Mo2SSeTe2 (space group P3m1), neutral Se-on-Te antisite (site 2 of 2), 24-atom cell, from the pure elements by MACE-MPA-0+D3(BJ) (machine-learned potential) → defect formation energy -0.71 eV
Al3As2Sb (space group P3m1), neutral V_Sb center (site 2 of 2), pure-element reservoirs, 36-atom supercell by PET-OMat-S (machine-learned potential) → defect formation energy 2.42 eV
Cu2O (space group Pn-3m), neutral O vacancy, 24-atom cell, O-rich by DFT (PBEsol) (remark: doubtful) → defect formation energy 2.25 eV
Ge9Si (space group Cm), neutral Ge vacancy (site 7 of 9), 30-atom cell, Si-rich by DFT-LDA (remark: doubtful) → defect formation energy 2.09 eV
Zr2Sn2S5Se3 (space group Cm), neutral Se-on-Sn antisite (next to 5 S and 1 Se), 24-atom cell, from the pure elements by DFT-LDA → defect formation energy 1.79 eV
rhombohedral BiFeO3 (space group R3c), neutral Fe_Bi center, pure-element reservoirs, 30-atom supercell by DFT-LDA (remark: doubtful: it includes the strain energy of another functional's geometry) → defect formation energy 1.45 eV
GeSeSnTe (space group R3m), neutral Sn_Ge center, pure-element reservoirs, 28-atom supercell by MACE-MPA-0 (machine-learned potential) → defect formation energy -0.31 eV
niobium molybdenum nitride (NbMoN2) (space group Pmm2), neutral N_i center, pure-element reservoirs, 32-atom supercell by DFT (PBE) (remark: doubtful: the cell, or its vacuum, may be too small for this result) → defect formation energy 3.17 eV
Pb5S4Se (space group C2/m), neutral V_Pb center (next to 5 S and 1 Se), pure-element reservoirs, 30-atom supercell by DFT (PBE) (remark: doubtful) → defect formation energy 1.98 eV
CuAl7 (space group Pmmm), neutral Cu vacancy, 32-atom cell, Al-rich by PET-MAD-S 1.6 (machine-learned potential) → defect formation energy 0.72 eV
tetragonal O3PbTi, neutral V_Ti center, pure-element reservoirs, 30-atom supercell by DFT (PBEsol) → defect formation energy 11.97 eV
silver cadmium aluminum telluride (AgCd2AlTe4) (space group Pmm2), neutral Al_i center, pure-element reservoirs, 32-atom supercell by PET-OMat-S (machine-learned potential) → defect formation energy 1.11 eV
tungsten molybdenum telluride (WMoTe4) (space group P-6m2), neutral V_W center, pure-element reservoirs, 24-atom supercell by rVV10 → defect formation energy 1.98 eV
WTiIr2O8 (space group Immm), neutral H interstitial, 24-atom cell, from the pure elements by DFT (PBE) (remark: doubtful: it includes the strain energy of another functional's geometry) → defect formation energy 0.24 eV
cobalt blue (Al2CoO4), neutral V_Co center, pure-element reservoirs, 28-atom supercell by r²SCAN+rVV10 (remark: doubtful: it includes the strain energy of another functional's geometry) → defect formation energy 4.28 eV
cubic BaZrO3 (space group Pm-3m), neutral H interstitial, 35-atom cell, from the pure elements by DFT (PBE) (remark: doubtful: it includes the strain energy of another functional's geometry) → defect formation energy 2.29 eV
Ge7Sn (space group P3m1), neutral Sn_i center, 32-atom host supercell, Ge-rich regime by PET-MAD-S 1.6 (machine-learned potential) → defect formation energy 3.33 eV
tantalum tungsten molybdenum carbide (Ta2WMoC4) (space group Amm2), neutral V_Ta center (site 1 of 2), pure-element reservoirs, 24-atom supercell by revTPSS (remark: doubtful: it includes the strain energy of another functional's geometry) → defect formation energy 5.31 eV
C8Si7Sn (space group Pm), neutral V_Si center (site 4 of 7), pure-element reservoirs, 32-atom supercell by DFT (PBEsol) (remark: doubtful: it includes the strain energy of another functional's geometry) → defect formation energy 7.06 eV
Al5AsGaP5 (space group Pmm2), neutral P_Al center (next to 4 P), pure-element reservoirs, 24-atom supercell by DFT (PBE) (remark: doubtful) → defect formation energy 3.00 eV
Bi4SeTe5, neutral V_Te center (site 1 of 3) in a sheet, pure-element reservoirs, 20-atom supercell by PET-OMat-S (machine-learned potential) → defect formation energy 1.54 eV
calcium zinc bismuth fluoride (CaZnBiF) (space group P4/nmm), neutral Ca_Zn center, pure-element reservoirs, 32-atom supercell by DFT (PBEsol) → defect formation energy -0.80 eV
HfZr3O8 (space group Pmm2), neutral O vacancy (site 3 of 6), 24-atom cell, from the pure elements by MACE-MPA-0 (machine-learned potential) → defect formation energy 5.72 eV
Ge2O8SiSn (space group P2), neutral V_O center (site 3 of 4), pure-element reservoirs, 24-atom supercell by revTPSS (remark: doubtful: it includes the strain energy of another functional's geometry) → defect formation energy 3.33 eV
Ti-Cu-Al compound Ti2CuAl (space group P4/mmm), neutral Cu_Ti center (next to 8 Al and 4 Ti), pure-element reservoirs, 32-atom supercell by PET-OMat-S (machine-learned potential) → defect formation energy 0.67 eV
In2GaAl2P5 (space group Cm), neutral Al interstitial, 30-atom cell, from the pure elements by DFT (PBEsol) → defect formation energy 2.58 eV
magnesium zinc aluminum oxide (MgZnAl4O8) (space group F-43m), neutral Zn_Al center, pure-element reservoirs, 28-atom supercell by MACE-MPA-0 (machine-learned potential) → defect formation energy 5.62 eV
In-Bi compound In7Bi (space group P-6m2), neutral V_In center (site 2 of 3), 24-atom host supercell, In-rich regime by DFT (PBEsol) → defect formation energy 0.40 eV
MoS3SeTi (space group P3m1), neutral Mo_Se center (next to 3 Mo), pure-element reservoirs, 36-atom supercell by DFT (PBE) (remark: doubtful: it includes the strain energy of another functional's geometry) → defect formation energy 3.42 eV
chromium gallium oxide (CrGaO3) (space group R32), neutral F_i center, pure-element reservoirs, 40-atom supercell by DFT (PBE) (remark: doubtful: it includes the strain energy of another functional's geometry) → defect formation energy 0.57 eV
ZrS2 (space group P21/c), neutral Zr interstitial, 24-atom cell, S-rich by vdW-DF2 (remark: doubtful: it includes the strain energy of another functional's geometry) → defect formation energy 5.67 eV
titanium indium aluminum carbide (Ti4InAlC2) (space group P-6m2), neutral V_C center, pure-element reservoirs, 32-atom supercell by PBE+rVV10L (remark: doubtful: it includes the strain energy of another functional's geometry) → defect formation energy 3.09 eV